1. Zn2MoO4(TeO3) (P21): HSE06 calculated minimum direct band gap 4.80 eV, calculated SOC-corrected band gap 4.80 eV, calculated smallest direct gap including spin–orbit coupling (SOC) 4.80 eV
2. RbBaCrO4 (Pnma): HSE06 largest magnitude of the magnetisation integrated over one Cr-centred atomic sphere 0.77 Bohr magnetons
3. Y<sub>5</sub>ZrCu<sub>4</sub> (P4/mmm): r2SCAN product of resistivity and electron mean free path along the least favourable axis 28.9 ×10⁻¹⁶ Ω m²
4. KCr<sub>2</sub>O<sub>4</sub> (P2/m): r2SCAN+U ε<sub>2</sub>^inter(0.5 eV) 5.7, ε<sub>2</sub>^inter(0.75 eV) 2.0, ε<sub>2</sub>^inter(1 eV) 1.4, ε<sub>2</sub>^inter(1.25 eV) 1.0, ε<sub>2</sub>^inter(1.5 eV) 0.83, ε<sub>2</sub>^inter(2 eV) 0.60